DFT-HSE06 run on K3NaSeSCO3 (space group P31m, no. 157) finished: theoretical band gap = 2.9 eV
r²SCAN+rVV10 run on La2V5Sb3 (space group R3m) finished: theoretical band gap = 0.0 eV